crystal & system & functional & remark & result \\
\hline
gaseous Ni(MeCp)F⁻ & doublet, anion of: fluoro(methylcyclopentadienyl)nickel & ωB97X-D3(BJ) & - & zero-point energy 3.032 eV \\
gaseous TaO2Br⁻ & doublet, anion of: bromodioxotantalum & ωB97X-D3(BJ) & - & zero-point energy 0.160 eV \\
gaseous Al(SH)3⁺ & doublet, cation of: tris(sulfanyl)aluminium & ωB97X-D3(BJ) & - & zero-point energy 0.795 eV; lowest harmonic wavenumber 105 cm-1; highest harmonic wavenumber 2716 cm-1 \\
gaseous SiF3(SH)⁺ & doublet, cation of: trifluoro(sulfanyl)silane & ωB97X-D3(BJ) & - & zero-point energy 0.511 eV; lowest harmonic wavenumber 108 cm-1; highest harmonic wavenumber 2655 cm-1 \\
gaseous WO2H2⁺ & doublet, cation of: dihydridodioxotungsten & ωB97X-D3(BJ) & - & zero-point energy 0.549 eV; lowest harmonic wavenumber 230 cm-1; highest harmonic wavenumber 2120 cm-1 \\
gaseous MoBr2⁺ & quartet, cation of: molybdenum dibromide & ωB97X-D3(BJ) & - & zero-point energy 0.047 eV \\
gaseous GeFBr3⁺ & doublet, cation of: tribromofluorogermane & ωB97X-D3(BJ) & - & zero-point energy 0.147 eV; lowest harmonic wavenumber 73 cm-1; highest harmonic wavenumber 796 cm-1 \\
gaseous RuCpH(CO)2⁺ & doublet, cation of: dicarbonyl(cyclopentadienyl)hydridoruthenium & ωB97X-D3(BJ) & - & zero-point energy 3.024 eV \\
gaseous Ru(CO)4(PMe3)⁺ & doublet, cation of: tetracarbonyl(trimethylphosphine)ruthenium & ωB97X-D3(BJ) & - & zero-point energy 4.081 eV \\
gaseous InEtCl2 & name: dichloro(ethyl)indium & ωB97X-D3(BJ) & - & zero-point energy 1.837 eV \\
gaseous SiH2(OMe)2 & name: dimethoxysilane & ωB97X-D3(BJ) & - & zero-point energy 2.808 eV \\
gaseous nPrCHO & name: butanal & ωB97X-D3(BJ) & - & zero-point energy 3.098 eV \\
gaseous PH2(OSiMe3) & name: (trimethylsiloxy)phosphine & ωB97X-D3(BJ) & - & zero-point energy 3.654 eV \\
gaseous SiCl2(NH2) & name: amidodichlorosilicon & ωB97X-D3(BJ) & - & zero-point energy 0.800 eV; lowest harmonic wavenumber 140 cm-1; highest harmonic wavenumber 3706 cm-1 \\
gaseous HfCl3(NSi2H6)⁻ & doublet, anion of: trichloro(disilylamido)hafnium & ωB97X-D3(BJ) & - & zero-point energy 1.634 eV \\
gaseous MoO2(OH)2 & name: dihydroxodioxomolybdenum & ωB97X-D3(BJ) & - & zero-point energy 0.910 eV; lowest harmonic wavenumber 211 cm-1; highest harmonic wavenumber 3904 cm-1 \\
gaseous GaH2(OH2)⁺ & singlet, cation of: aquadihydridogallium & ωB97X-D3(BJ) & - & zero-point energy 1.066 eV; lowest harmonic wavenumber 343 cm-1; highest harmonic wavenumber 3854 cm-1 \\
gaseous AlH(NMe2)2⁻ & doublet, anion of: bis(dimethylamido)hydridoaluminium & ωB97X-D3(BJ) & the ion is at best metastable & zero-point energy 4.589 eV \\
gaseous InF3(NCMe)⁻ & doublet, in loosely held pieces, anion of: (acetonitrile)trifluoroindium & ωB97X-D3(BJ) & - & zero-point energy 1.393 eV \\
gaseous HfMeCl3⁺ & doublet, cation of: trichloro(methyl)hafnium & ωB97X-D3(BJ) & - & zero-point energy 0.984 eV; lowest harmonic wavenumber 68 cm-1; highest harmonic wavenumber 3219 cm-1 \\
gaseous AsO⁺ & singlet, cation of: arsenic monoxide & ωB97X-D3(BJ) & - & zero-point energy 0.075 eV; harmonic wavenumber 1217 cm-1 \\
gaseous AlF3(NCMe)⁺ & doublet, cation of: (acetonitrile)trifluoroaluminium & ωB97X-D3(BJ) & - & zero-point energy 1.494 eV \\
gaseous AlF(OH) & name: fluoro(hydroxo)aluminium & ωB97X-D3(BJ) & - & zero-point energy 0.420 eV \\
gaseous Ti(CH2SiMe3)Cl3⁺ & doublet, cation of: trichloro(trimethylsilylmethyl)titanium & ωB97X-D3(BJ) & the ion is at best metastable & zero-point energy 3.848 eV \\
gaseous Pd(acac)⁻ & singlet, anion of: (acetylacetonato)palladium & ωB97X-D3(BJ) & - & zero-point energy 3.014 eV \\
gaseous BF3(NH3)⁺ & doublet, in loosely held pieces, cation of: amminetrifluoroboron & ωB97X-D3(BJ) & - & zero-point energy 1.274 eV; lowest harmonic wavenumber 39 cm-1; highest harmonic wavenumber 3560 cm-1 \\
gaseous Hf(OMe)4 & name: tetramethoxohafnium & ωB97X-D3(BJ) & - & zero-point energy 4.519 eV \\
gaseous Ge(O)Me2⁻ & doublet, anion of: dimethyloxogermanium & ωB97X-D3(BJ) & - & zero-point energy 2.008 eV \\
gaseous MoOI2⁻ & doublet, anion of: diiodooxomolybdenum & ωB97X-D3(BJ) & - & zero-point energy 0.114 eV \\
gaseous MoO2Br & name: bromodioxomolybdenum & ωB97X-D3(BJ) & - & zero-point energy 0.188 eV \\
gaseous iBu & name: isobutyl radical & ωB97X-D3(BJ) & - & zero-point energy 3.191 eV \\
gaseous ScI2(OH)⁺ & doublet, rearranged, cation of: hydroxodiiodoscandium & ωB97X-D3(BJ) & - & zero-point energy 0.397 eV; lowest harmonic wavenumber 76 cm-1; highest harmonic wavenumber 3901 cm-1 \\